First-principles data

monoclinic C$_9$H$_{14}$Br$_6$N$_2$O$_4$ in #4, with the lattice vectors of C$_9$H$_{14}$Cl$_6$N$_2$O$_4$ by rVV10 → mean NN distance 1.295 Å, average first-shell bond length around the Br site 1.979 Å
tetragonal CuIn$_4$AlTe$_8$ in #111, with the lattice vectors of CuGa$_4$AlTe$_8$ by PBEsol → mean NN distance 2.612 Å, average In-site bond length (4 nearest neighbors) 2.754 Å
Hf3CoNi2Si3 in P3m1, +4.5% uniaxial strain along [0001], other dimensions held by r2SCAN → mean NN distance 2.462 Å, min. Ni–1NN distance 2.399 Å, longest center-to-vertex distance in the Ni coordination polyhedron 3.335 Å
orthorhombic Ir$_4$SiGe in #31, [100], [001] shear strain component = +3.6% by r2SCAN → mean NN distance 2.447 Å, min. Si–1NN distance 2.402 Å, longest center-to-vertex distance in the Si coordination polyhedron 2.548 Å